First-principles data

We ran r2SCAN + spin-orbit coupling on n-type carriers in Ag<sub>3</sub>S<sub>2</sub>SbSe<sub>2</sub> in C2, No. 5 (remark: The undoped crystal's own electrons and holes change the coefficient by 10 μV/K or more up to 10¹⁸ per cm³ at 900 K, and the second set's often at heavier doping and lower temperature too. Those values hang on the gap, and on giving electrons and holes the same relaxation time. r2SCAN usually makes a gap too narrow. HSE06 gives these bands a gap of 1.07 eV) and found that its thermoelectric power (TEP) at room temperature with doping of 1e+18 per cubic centimetre is -285 uV/K, its thermoelectric power (TEP) at room temperature with doping of 1e+19 per cubic centimetre is -116 uV/K and its thermoelectric power (TEP) at room temperature with doping of 1e+20 per cubic centimetre is -34 uV/K. When BaAg2GeSe3S in P1 is calculated with HSE, the electronic dielectric constant is 6.37, the refr. index is 2.52, the linear birefringence is 0.213, the sub-bandgap reflectance is 0.187 and the electronic polarizability α<sub>e</sub> is 31.3 Å³ per formula unit. We ran r2SCAN+U on melilite-type Ba<sub>2</sub>CoGe<sub>2</sub>O<sub>7</sub> (temp. 300 K) and found that its cutoff frequency for 50% of the phonon heat transport is 38 cm⁻¹ and its cutoff frequency for 90% of the phonon heat transport is 201 cm⁻¹. When CuF<sub>6</sub>Y in R-3, No. 148 (temp. 300 K) is calculated with r²SCAN, the frequency at which the normalised accumulated lattice thermal conductivity for 100 nm crystallites reaches 50% is 48 cm⁻¹ and the frequency at which the normalised accumulated lattice thermal conductivity for 100 nm crystallites reaches 90% is 245 cm⁻¹. We ran r2SCAN + spin-orbit coupling on n-type carriers in AlBiO<sub>3</sub> in Pcca, No. 54 and found that its maximum power factor divided by relaxation time at room temperature is 2.7 ×10¹⁰ W/(m K² s), its maximum power factor divided by relaxation time at 600 K is 7.1 ×10¹⁰ W/(m K² s) and its maximum power factor divided by relaxation time at 900 K is 12 ×10¹⁰ W/(m K² s). When As<sub>2</sub>BaO<sub>6</sub> in C2/c, No. 15 is calculated with r²SCAN, the specific heat at constant volume at 298 K is 0.423 J/(g K). When La<sub>3</sub>O<sub>4</sub>Se<sub>3</sub>Sr in Amm2, No. 38 is calculated with r²SCAN (remark: has imaginary modes; without LO-TO splitting), the maximum zone-center phonon frequency (no LO-TO splitting) is 516 cm⁻¹. We ran r²SCAN on Ba3MgTaNbO9 in P3m1 and found that its 11 component of the elastic stiffness tensor in Voigt notation is 270 GPa, its 12 component of the elastic stiffness tensor in Voigt notation is 84.6 GPa, its 13 component of the elastic stiffness tensor in Voigt notation is 74.9 GPa, its 33 component of the elastic stiffness tensor in Voigt notation is 284 GPa, its 44 component of the elastic stiffness tensor in Voigt notation is 80.3 GPa and its 14 component of the elastic stiffness tensor in Voigt notation is 13.4 GPa.